Calculated properties

adsorbate-free Rh (111) facet, surface Rh atom (bonded to 9 Rh, and to Cl of the adsorbate; 0.1 Å above the adsorbate-free surface's top heavy atom; one of 4 alike) beside intact adsorbed Si2Cl6, θ = 1.01 nm⁻² | RPBE ΔSCF on r2SCAN+rVV10 geometries (remark: its lab check passed, but had no case like this; at best metastable, as a reacted form is lower) | Rh 3d5/2 BE (vs. EF, one-point calibration to experiment): 306.89 eV | Rh 3d5/2 core-level shift with respect to the substrate line: -0.33 eV